Simulation summary

gaseous [BeBr2]2 by PBE0-D3(BJ) => shortest Be–Br bond distance between the central atom and a ligand 1.976 angstrom, longest Be–Br coordination distance at the Be center 2.148 angstrom, intrinsic atomic orbital charge on the central Be 1.43 e, net atomic charge of the central beryllium atom by Bader partitioning 1.67 e, interatomic distance between the two central atoms 2.681 angstrom